According to r2SCAN+rVV10, a ferroelectric Pca2_1 Hf0.5Zr0.5O2(001) film sandwiched between N-terminated VN(111) electrodes under short-circuit conditions (8 cation planes thick, ordered alloy, rock-salt VN strained to fit the film, abrupt single-domain model, polarization counted from cubic fluorite) (remark: the same calculation in HSE06 missed its lab check; an electrode reconstructed; sensitive to spin) has an electron barrier height for polarization directed toward the interface of 3.30 eV and a hole Schottky barrier height with polarization pointing toward the interface of 1.38 eV. According to LDA on r2SCAN+rVV10 geometries, a shorted capacitor of wurtzite GaN (0001) between V-ended VN(111) electrodes (8 cation planes thick, rock-salt VN strained to fit the film, single domain) (remark: the same calculation in HSE06 missed its lab check; an interface reacted; carriers spilled into the film in r2SCAN+rVV10, so barriers and fields reflect a pinned band edge, not the interface; in GaN, electron barriers came out too high and hole barriers too low) has an electron barrier height for polarization directed away from the interface of -0.76 eV, an electron barrier height for polarization directed toward the interface of 1.25 eV, a p-type SBH (polarization away from the interface) of 2.68 eV and a hole Schottky barrier height with polarization pointing toward the interface of 0.67 eV. At the PBEsol with a finer k-mesh on r2SCAN+rVV10 geometries level, a RuAl(110)/FE-Hf0.5Zr0.5O2(001) (Pca2_1)/RuAl(110) junction at zero bias (short circuit) (8 cation planes thick, ordered alloy, CsCl-type RuAl strained to fit the film, abrupt single-domain model, polarization counted from cubic fluorite, with 1 O removed for each outermost cation at its top interface, polarized toward the top interface) (remark: the same calculation in HSE06 missed its lab check; a band edge may be pinned at the Fermi level) shows an electron barrier height for polarization directed away from the interface of 1.20 eV, an electron barrier height for polarization directed toward the interface of 0.27 eV, a p-type SBH (polarization away from the interface) of 2.80 eV and a hole Schottky barrier height with polarization pointing toward the interface of 3.73 eV. According to TASK on r2SCAN+rVV10 geometries, the Ru/o-Hf0.5Zr0.5O2/Ru stack in short circuit ((111)-oriented Pca2_1 film, (0001)-oriented metal) (6 cation planes thick, ordered alloy, hcp Ru strained to fit the film, abrupt single-domain model, polarization counted from cubic fluorite, with Mg in place of all the outermost cations and 1 O removed for each outermost cation at its top interface, polarized away from the top interface) (remark: the same calculation in HSE06 missed its lab check) has an electron barrier height for polarization directed away from the interface of 3.32 eV, an electron barrier height for polarization directed toward the interface of 2.33 eV, a p-type SBH (polarization away from the interface) of 1.98 eV and a hole Schottky barrier height with polarization pointing toward the interface of 2.97 eV.